amorphous HfO2 with 6.7 OH per nm², tetrakis(dimethylamido)hafnium adsorbed on a full inhibitor layer of benzotriazole (bound by benzotriazole + OH* → C6H4N3* + H2O; 4.2 per nm²), less one molecule per cell,, 1.19 nm² cell; transition-state theory on r2SCAN+rVV10 (remark: not checked against measurements; one patch of a glass that a learned potential made; with estimated vibrations); molecular desorption activation energy from the local Arrhenius slope at 250 °C: 0.68 eV; log10(ν_des / s⁻¹) for desorption of the intact molecule at 250 °C: 19.1; log10 of the first-order rate constant for molecular desorption in s⁻¹ at 150 °C: 11.0; log10 of the first-order rate constant for molecular desorption in s⁻¹ at 250 °C: 12.5
bare W(110) slab, H2O adsorbed on a full inhibitor layer of 1,3-dimethylimidazol-2-ylidene (bound by IMe → C5H7N2* + ½ H2; 3.4 per nm²), 1.48 nm² periodic slab model; transition-state theory on rev-vdW-DF2//r2SCAN+rVV10 (remark: r2SCAN+rVV10 missed its lab check on layers' densities and losses); molecular desorption activation energy from the local Arrhenius slope at 250 °C: 0.22 eV; log10 of the first-order rate constant for molecular desorption in s⁻¹ at 150 °C: 12.4; log10 of the first-order rate constant for molecular desorption in s⁻¹ at 250 °C: 12.9
amorphous SiO2 with 4.1 OH/nm², tetrakis(dimethylamido)hafnium adsorbed on a full inhibitor layer of octylphosphonic acid (bound by OctPO3H2 + OH* → PC8H18O3* + H2O; 4.1 per nm²), less one molecule per cell,, 1.45 nm² periodic slab model; transition-state theory on HSE06-D3(BJ)//r2SCAN+rVV10 (remark: not checked against measurements; one patch of a glass that a learned potential made; the reference layer relaxed to a lower form; the slab has a lower form; with estimated vibrations); molecular desorption activation energy from the local Arrhenius slope at 250 °C: 0.71 eV; log10 of the first-order rate constant for molecular desorption in s⁻¹ at 150 °C: 10.7; log10 of the first-order rate constant for molecular desorption in s⁻¹ at 250 °C: 12.3
bare TiN(100), MoO2Cl2 adsorbed on a full inhibitor layer of iodoethane (bound by EtI → C2H5* + I*; 1.7 per nm²), 1.78 nm² cell; transition-state theory on rev-vdW-DF2//r2SCAN+rVV10 (remark: not checked against measurements; with estimated vibrations); molecular desorption activation energy from the local Arrhenius slope at 400 °C: 3.06 eV; log10 of the first-order rate constant for molecular desorption in s⁻¹ at 250 °C: -10.4; log10 of the first-order rate constant for molecular desorption in s⁻¹ at 400 °C: -3.8; log10 of the first-order rate constant for molecular desorption in s⁻¹ at 550 °C: 0.4